Calculated properties

α-quartz SiO2 (P3221), C on O's site next to Zr on Si's site, charge +1, spin 1/2, about C1 symmetry, nucleus: O with 1 Si at 1.61 Å and 1 Zr at 1.93 Å, 2.8 Å from the atom with the most spin; HSE06 (remark: a lower, rearranged state exists); p-orbital spin population in the atom's PAW sphere: 0.023 electrons
beta-Ga₂O₃ (C2/m), Be incorporated on the Ga sublattice paired with S incorporated on the O sublattice, charge 0, spin 1/2, on the Ga site with 4 O at a mean 1.84 Å and the O site with 3 Ga at a mean 1.91 Å, about Cs symmetry, nucleus: O with 1 Be at 1.61 Å and 2 Ga at 1.84 to 1.93 Å, 2.81 Å from the atom with the most spin, mean of 2 alike; HSE06 (remark: this charge is never the stable one); p-orbital spin population in the atom's PAW sphere: 0.040 electrons
HfZrO₄ (Pc), Co incorporated on the Hf sublattice, polar orthorhombic phase, Hf and Zr in alternate (001) planes, charge 0, spin 5/2, about C1 symmetry, nucleus: O with 1 Hf at 2.02 Å, 1 Co at 2.09 Å and 1 Zr at 2.12 Å, 2.09 Å from the atom with the most spin; HSE06 (remark: a lower, rearranged state exists); p-orbital spin population in the atom's PAW sphere: 0.116 electrons
wurtzite GaN (P63mc), Sc on Ga's site next to interstitial F, charge 0, spin 1/2, about Cs symmetry, nucleus: N with 4 Ga at 1.93 to 1.96 Å, 2.77 Å from the atom with the most spin; HSE06 (remark: this charge is never the stable one); p-orbital spin population in the atom's PAW sphere: 0.053 electrons
alpha-Al₂O₃, Ga incorporated on the Al sublattice paired with an O vacancy defect, charge -1, spin 1/2, about C1 symmetry, nucleus: O with 3 Al at 1.75 to 1.85 Å, 2.56 Å from the atom with the most spin; HSE06; p-orbital spin population in the atom's PAW sphere: 0.052 electrons
monoclinic ZrO2 (P21/c), Y on Zr's site next to Y on Zr's site, charge -1, spin 1/2, about C1 symmetry, nucleus: O with 1 Zr at 2.12 Å and 2 Y at 2.27 to 2.34 Å, with the most spin; HSE06 (remark: this charge is never the stable one); p-orbital spin population in the atom's PAW sphere: 0.667 electrons
wurtzite AlN (P63mc), Be on Al's site next to Be on Al's site, charge -1, spin 1/2, about Cs symmetry, nucleus: N with 1 Be at 1.84 Å and 3 Al at 1.86 Å, 2.75 Å from the atom with the most spin; HSE06; p-orbital spin population in the atom's PAW sphere: 0.048 electrons
monoclinic HfO₂, Tc incorporated on the Hf sublattice, charge -2, spin 1/2, about C1 symmetry, nucleus: O with 3 Hf at 2.08 to 2.23 Å and 1 Tc at 2.27 Å, 2.27 Å from the atom with the most spin; HSE06; p-orbital spin population in the atom's PAW sphere: 0.006 electrons
rock-salt MgO, Hg incorporated on the Mg sublattice, charge +2, spin 1, about Oh symmetry, nucleus: O with 5 Mg at 2.13 to 2.16 Å and 1 Hg at 2.15 Å, 2.15 Å from the atom with the most spin, mean of 6 alike; HSE06; p-orbital spin population in the atom's PAW sphere: 0.216 electrons
hafnon (HfSiO₄), Co incorporated on the Hf sublattice, charge 0, spin 5/2, about Cs symmetry, nucleus: O with 1 Si at 1.64 Å, 1 Co at 2.12 Å and 1 Hf at 2.22 Å, 2.12 Å from the atom with the most spin; HSE06; p-orbital spin population in the atom's PAW sphere: 0.075 electrons
wurtzite ZnO, S incorporated on the O sublattice, charge +1, spin 1/2, about C1 symmetry, nucleus: O with 4 Zn at 1.94 to 2.00 Å, 3.27 Å from the atom with the most spin, mean of 2 alike; HSE06 (remark: this charge is never the stable one; not fully relaxed; probably depends on the cell's size; sensitive to the k-mesh); p-orbital spin population in the atom's PAW sphere: 0.075 electrons